First-principles data

* intermetallic SrMgTiPt2 in I-4m2: optB88-vdW electronic density of states near the Fermi level (within about 0.4 eV) 0.908 states/eV per atom
* francium yttrium oxide FrYO2 in P63/mmc, (11-20) facet, 7.1 Å film: DFT-PBEsol calculated direct gap Eg,dir 1.904 eV
* RbBeI3 in C2/m, (001) surface, 18.0 Å film: DFT-r2SCAN EA 1.3 eV
* intermetallic V2MoAu in P4/mmm, neutral antisite vanadium on the molybdenum sublattice, 32-atom cell, from the pure elements: DFT-r2SCAN E_f 0.0 eV
* Sc7As2Te2 in Imm2, neutral interstitial tellurium (Te_i), 33-atom cell: DFT-r2SCAN (remark: doubtful: the result may have an error that comes from the set-up or the analysis) greatest distance moved by any host atom 2.630 Å
* ordered In0.25Ga0.75P0.5As0.5 in R3m: DFT-r2SCAN unit cell dimension a 4.003 Å, c-axis lattice parameter 78.98 Å
* WMo2SnS8 in Pm: mBEEF (remark: doubtful: it includes the strain energy of another functional's geometry) heat of formation -0.5 eV per atom
* ordered YIn0.5Al0.5N2 in Pm, neutral nitrogen monovacancy (V_N) (site 4 of 4), 32-atom cell: DFT-PBEsol (remark: doubtful: the moment doesn't fit the electron count, so bands are partly filled on this k-mesh) total magnetization of the cell 0.784 μB, highest spin moment of any atom 0.091 μB